Simulation summary

* GaTeI (Pmn21): an independent-particle absorption spectrum (r2SCAN+rVV10, shifted to HSE06's gap) birefringence at 589 nm 0.142, index of refraction n for 589 nm light 2.85, calculated blueshift of the optical absorption onset from the electronic band gap 0.31 eV
* CaAs2O6 (P-31m): an independent-particle absorption spectrum (r2SCAN, shifted to HSE06's gap) birefringence at 589 nm 0.057, index of refraction n for 589 nm light 1.83, calculated blueshift of the optical absorption onset from the electronic band gap 0.31 eV; vs measured: refractive index = 1.629 (at 589 nm, least principal value)
* ZnO: an independent-particle absorption spectrum (r2SCAN+rVV10, shifted to HSE06's gap) birefringence at 589 nm 0.003, index of refraction n for 589 nm light 2.05, calculated blueshift of the optical absorption onset from the electronic band gap 0.01 eV; vs measured: size of the birefringence = 0.016 (zincite, at 589 nm, uniaxial positive), refractive index = 2.008 (wurtzite, one of two listed values)
* PdCs2I4 (P4/mmm): an independent-particle absorption spectrum (r2SCAN+rVV10, shifted to HSE06's gap) birefringence at 589 nm 0.419, index of refraction n for 589 nm light 2.04, calculated blueshift of the optical absorption onset from the electronic band gap 0.85 eV
* CaLiTeI (P4/mmm): an independent-particle absorption spectrum (r2SCAN+rVV10, shifted to HSE06's gap) birefringence at 589 nm 0.091, index of refraction n for 589 nm light 2.33, calculated blueshift of the optical absorption onset from the electronic band gap 0.02 eV
* CdRbSb (P6_3/mmc): an independent-particle absorption spectrum (r2SCAN+rVV10, shifted to HSE06's gap) birefringence at 589 nm 0.874, index of refraction n for 589 nm light 3.24, calculated blueshift of the optical absorption onset from the electronic band gap 0.01 eV
* KAuS2 (C2/m): an independent-particle absorption spectrum (r2SCAN+rVV10, shifted to HSE06's gap) birefringence at 589 nm 1.444, index of refraction n for 589 nm light 2.69, calculated blueshift of the optical absorption onset from the electronic band gap 1.11 eV
* Cd2PCl2 (P2_1/c): an independent-particle absorption spectrum (r2SCAN+rVV10, shifted to HSE06's gap) birefringence at 589 nm 0.049, index of refraction n for 589 nm light 2.40, calculated blueshift of the optical absorption onset from the electronic band gap 0.77 eV
* Rb2SeBr4 (P4/mmm): an independent-particle absorption spectrum (r2SCAN+rVV10, shifted to HSE06's gap) birefringence at 589 nm 0.612, index of refraction n for 589 nm light 2.06, calculated blueshift of the optical absorption onset from the electronic band gap 1.48 eV
* SrCa2Mg6N6 (P-3m1): an independent-particle absorption spectrum (r2SCAN, shifted to HSE06's gap) birefringence at 589 nm 0.098, index of refraction n for 589 nm light 2.33, calculated blueshift of the optical absorption onset from the electronic band gap 0.08 eV
* KSi2P3 (C2/c): an independent-particle absorption spectrum (r2SCAN+rVV10, shifted to HSE06's gap) birefringence at 589 nm 0.029, index of refraction n for 589 nm light 3.06, calculated blueshift of the optical absorption onset from the electronic band gap 0.78 eV
* Rb2AgScCl6 (Fm-3m): an independent-particle absorption spectrum (r2SCAN+rVV10, shifted to HSE06's gap) birefringence at 589 nm 0.000, index of refraction n for 589 nm light 1.80, calculated blueshift of the optical absorption onset from the electronic band gap 0.00 eV
* B4P4N4Se3 (Cm): an independent-particle absorption spectrum (r2SCAN, shifted to HSE06's gap) birefringence at 589 nm 0.089, index of refraction n for 589 nm light 2.15, calculated blueshift of the optical absorption onset from the electronic band gap 0.22 eV
* SnWO3F2 (P1): an independent-particle absorption spectrum (r2SCAN, shifted to HSE06's gap) birefringence at 589 nm 0.162, index of refraction n for 589 nm light 2.10, calculated blueshift of the optical absorption onset from the electronic band gap 0.49 eV
* CaAsO2Cl (P21/m): an independent-particle absorption spectrum (r2SCAN, shifted to HSE06's gap) birefringence at 589 nm 0.176, index of refraction n for 589 nm light 1.91, calculated blueshift of the optical absorption onset from the electronic band gap 0.64 eV
* RbBrF6 (R-3m): an independent-particle absorption spectrum (r2SCAN, shifted to HSE06's gap) birefringence at 589 nm 0.015, index of refraction n for 589 nm light 1.74, calculated blueshift of the optical absorption onset from the electronic band gap 0.04 eV